DFT results

| crystal | space group | functional | formation enthalpy [eV per atom] |
|---|---|---|---|
| InP2N4 | P-62m | HSE06 | -0.43 |
| TlBiTi₂O₆ | R3m | r²SCAN | -2.38 |
| CuHgZnGaTe₄ | I-4 | r²SCAN | -0.35 |
| HfCdP₂ | P3m1 | r2SCANh | -0.69 |
| RbTlSnTeS2 | Pnma | optB86b-vdW | -0.61 |
| Y2InN | Cmcm | r²SCAN | -1.22 |
| GaAlSi₂As₂ | P6₃mc | r2SCAN+rVV10 | -0.28 |
| Mn2Sb2O7 | P3121 | r2SCAN+U | -1.81 |
| ordered Hf₀.₅Zr₀.₅Br₄ | C2 | r2SCAN+rVV10 | -1.53 |
| ZnTaNbO6 | P1 | HSE06 | -2.51 |
| Cu₂Pd₃O₅ | Cccm | r2SCAN+U | -0.75 |
| AgTiS₂ | P6₃/mmc | PBEsol | -0.96 |
| GeNbWO₅N | Cc | r2SCANh | -1.91 |
| Pd₄Cu₃H₃ | I4mm | r2SCAN+rVV10 | -0.10 |
| BiSbS₃ | R3m | r²SCAN | -0.31 |
| AuGe | Cmmm | r²SCAN | 0.04 |
| CdGe₇P₂ | I-4m2 | r2SCAN+rVV10 | -0.02 |
| LiCuSn₂Te₂Se | R3m | HSE06 | -0.47 |
| CdSnP₈ | P-1 | r2SCANh | -0.01 |
| TlAl₃Te₅ | R32 | r²SCAN | -0.56 |
| Y₅N₃F₄ | C2/m | r2SCAN+D4 | -2.93 |
| BaFe4P12 | Im-3 | r²SCAN | -0.43 |
| Bi2PTe3Br3 | P31m | rev-vdW-DF2 | -0.36 |
| TlLa₂Mo₂O₈(AsO₄) | C2/c | r²SCAN | -2.47 |